Calculated properties

Calculations on the (110) tetragonal ordered HgS0.5Te0.5 surface (I-42d, No. 122) (4.4 Å film) with mBEEF yield a CBM depth below vacuum of 4.16 eV. Calculations on the (110) cubic Cs2RbFeF6 surface (Fm-3m, No. 225) (6.5 Å film) with PBEsol yield a CBM depth below vacuum of 3.36 eV. With r2SCAN, we obtain for the (010) monoclinic ScBi2AlO6 surface (P2_1/c, No. 14) (11.2 Å film) a CBM depth below vacuum of 2.98 eV. With r2SCAN, we obtain for the (100) orthorhombic NaLiTe surface (Pnma, No. 62) (11.4 Å film) a CBM depth below vacuum of 3.50 eV. With HISS+SOC, we obtain for the (11-20) trigonal Cs2SiH6 surface (P-3m1, No. 164) (5.7 Å film) a CBM depth below vacuum of 1.44 eV. Calculations on the (100) monoclinic In6P5As surface (C2, No. 5) (12.5 Å film) with LDA yield a CBM depth below vacuum of 4.46 eV. With rev-vdW-DF2, we obtain for a sheet of Hf2Sn3S9Se (Cm) (1 layer) a CBM depth below vacuum of 5.50 eV. With PBEsol, we obtain for the (11-20) trigonal LiLuSTe surface (P3m1, No. 156) (8.2 Å film) a CBM depth below vacuum of 3.13 eV. Calculations on a sheet of ordered MoSe1.6Te0.4 with HSE06@PBE yield a CBM depth below vacuum of 3.50 eV. With HSE06, we obtain for the (100) tetragonal AgHg2BSe4 surface (I-4, No. 82) (14.4 Å film) a CBM depth below vacuum of 5.07 eV. With r²SCAN+rVV10, we obtain for the (11-20) surface of PbMn2Cl6 (P-31m) (6.4 Å film) a CBM depth below vacuum of 3.51 eV. With PBEsol, we obtain for the (11-20) rhombohedral Cd3HgZnS5 surface (R3m, No. 160) (4.1 Å film) a CBM depth below vacuum of 3.95 eV.